With r²SCAN with semicore states, we obtain for an O atom (bonded to 1 Ga and 2 Zn at 1.77 to 1.91 Å) in InGaZnO4 (amorphous, quench rate = 270 K/ps) (defect-free, quenched sample 5) (remark: such values missed their lab check; a learned potential made the glass) a ¹⁷O quadrupolar coupling constant C_Q of 4.05 MHz.

Calculations on an O atom (bonded to 1 In, 1 Ga and 1 Zn at 1.85 to 2.13 Å) in amorphous 1:1:2 indium-gallium-zinc oxide (defect-free, quenched sample 3) with DFT (r2SCAN) (remark: such values missed their lab check; a learned potential made the glass) yield a ¹⁷O quadrupolar coupling constant C_Q of 4.40 MHz and a quadrupolar asymmetry of 0.69.

With LAK on r²SCAN geometries, we obtain for an O atom (bonded to 2 In and 1 Zn; to 3 In and 1 Zn without the defect; 3.27 Å from the defect) at an O vacancy (charge +2; the missing O was bonded to 1 In, 1 Ga and 1 Zn; nearest metals Zn at 2.4 Å, Ga at 2.7 Å, In at 2.8 Å, Zn at 3.2 Å and Zn at 3.3 Å) in amorphous 5:1:6 indium-gallium-zinc oxide (remark: such values missed their lab check; a learned potential made the glass) a ¹⁷O quadrupolar coupling constant C_Q of 2.88 MHz.

With HSE06 on r²SCAN geometries, we obtain for an O atom (bonded to 4 In; 3.04 Å from the defect) at an O vacancy (charge +2; the missing O was bonded to 3 In; nearest metals In at 2.3 Å, In at 2.3 Å, In at 2.5 Å, In at 3.1 Å and In at 3.2 Å) in amorphous 10:1:1 indium-gallium-zinc oxide (remark: such values missed their lab check; a learned potential made the glass) a ¹⁷O quadrupolar coupling constant C_Q of 3.77 MHz.